Calculated properties

Q: What does r²SCAN give for TaInS2 [No. 187]?
A: The wavelength at the reflectance minimum is 490 nm and the reflectance at the dip is 30 %.

Q: What does r²SCAN give for TiMgY2N [No. 123]?
A: The wavelength at the reflectance minimum is 600 nm and the reflectance at the dip is 45 %.

Task: estimate the r²SCAN result for AlCr2W [No. 225].
Answer: wavelength at the reflectance minimum 660 nm and reflectance at the dip 48 %

Task: estimate the r²SCAN result for In2Cu5Mg [No. 123].
Answer: wavelength at the reflectance minimum 650 nm and reflectance at the dip 39 %

Q: What does r²SCAN give for ScPd6Si4 [P-6m2]?
A: The wavelength at the reflectance minimum is 570 nm and the reflectance at the dip is 44 %.

Task: estimate the r²SCAN result for RuCo2Zr3 [No. 123].
Answer: wavelength at the reflectance minimum 560 nm and reflectance at the dip 48 %

Task: estimate the r²SCAN result for BaSr2Mg2Ga2 [R-3m].
Answer: wavelength at the reflectance minimum 460 nm and reflectance at the dip 47 %

Q: What does r²SCAN give for Zn3Ti4 [No. 191]?
A: The wavelength at the reflectance minimum is 740 nm and the reflectance at the dip is 54 %.

Task: estimate the r2SCAN+rVV10 result for AuBa2Se [No. 63].
Answer: wavelength at the reflectance minimum 650 nm and reflectance at the dip 14 %

Task: estimate the r²SCAN result for Ni3In2Sn [P6/mmm].
Answer: wavelength at the reflectance minimum 420 nm and reflectance at the dip 37 %

Q: What does r2SCAN+rVV10 give for Ag5GeTe6 [No. 12]?
A: The wavelength at the reflectance minimum is 490 nm and the reflectance at the dip is 36 %.

Q: What does r²SCAN give for TmRhIn [P-62m]?
A: The wavelength at the reflectance minimum is 550 nm and the reflectance at the dip is 44 %.

Q: What does r²SCAN give for Rh3MnTi2 [No. 65]?
A: The wavelength at the reflectance minimum is 570 nm and the reflectance at the dip is 51 %.

Q: What does r²SCAN give for Zn2Pd2Ca3P4 [No. 164]?
A: The wavelength at the reflectance minimum is 520 nm and the reflectance at the dip is 28 %.

Q: What does r²SCAN give for Sc4NiC2Bi [No. 187]?
A: The wavelength at the reflectance minimum is 460 nm and the reflectance at the dip is 43 %.

Task: estimate the r²SCAN result for HfRu5Ga4 [P4/mmm].
Answer: wavelength at the reflectance minimum 660 nm and reflectance at the dip 36 %

Q: What does r²SCAN give for ordered ScMg1.5Zn0.5Au [No. 115]?
A: The wavelength at the reflectance minimum is 480 nm and the reflectance at the dip is 38 %.

Q: What does r²SCAN give for Ag2SrGe2 [No. 139]?
A: The wavelength at the reflectance minimum is 630 nm and the reflectance at the dip is 33 %.

Q: What does r²SCAN give for MgScLa2 [No. 123]?
A: The wavelength at the reflectance minimum is 480 nm and the reflectance at the dip is 53 %.

Q: What does r²SCAN give for SnPt3Sc2 [No. 164]?
A: The wavelength at the reflectance minimum is 450 nm and the reflectance at the dip is 33 %.

Task: estimate the r2SCAN+rVV10 result for GaSbTe2 [No. 166].
Answer: wavelength at the reflectance minimum 570 nm and reflectance at the dip 69 %

Q: What does r²SCAN give for Ca3RhAl3Si2 [P-62m]?
A: The wavelength at the reflectance minimum is 660 nm and the reflectance at the dip is 45 %.

Q: What does r²SCAN give for Sn3Ca2 [No. 64]?
A: The wavelength at the reflectance minimum is 560 nm and the reflectance at the dip is 51 %.

Task: estimate the r2SCAN+rVV10 result for BiCa [No. 194].
Answer: wavelength at the reflectance minimum 560 nm and reflectance at the dip 34 %